Calculated properties

* Cu3MgCd2P4 in #111: LAK (remark: doubtful: it includes the strain energy of another functional's geometry) formation energy referenced to the P-43m phases of Cu3Cd3P4 and Cu3Mg3P4 5.401 meV per atom